Formula & Space group & System & Theory & Result \\
\hline
Zr₂Ta₃WC₆ & P-3m1, No. 164 & neutral V_Zr, 36 atoms per supercell & r2SCAN & mean radial displacement of the defect's first coordination shell (positive outward) 0.073 Å \\
Zr2RuGa3 & P63/mmc & neutral Ru-on-Zr antisite, 36-atom cell & r2SCAN & mean radial displacement of the defect's first coordination shell (positive outward) -0.045 Å; maximum host-atom displacement Δr_max 0.302 Å \\
Sn3Ge4Si5 & Cm & neutral Si vacancy (next to 1 Ge and 3 Sn), 24-atom cell & r2SCAN & mean radial displacement of the defect's first coordination shell (positive outward) -0.352 Å; maximum host-atom displacement Δr_max 0.445 Å \\
Rh₅Sn & Cmmm, No. 65 & neutral V_Rh (site 1 of 3), 36 atoms per supercell & r2SCAN & mean radial displacement of the defect's first coordination shell (positive outward) -0.033 Å; maximum host-atom displacement Δr_max 0.128 Å \\